DFT results

We ran PBE+D3(BJ) on a substitutional Br impurity at the Te site (next to 3 V) in trigonal S2Te2VW in P3m1 (1 of 8 replaced) and found that its substitution energy E$_{sub}$ is -0.77 eV.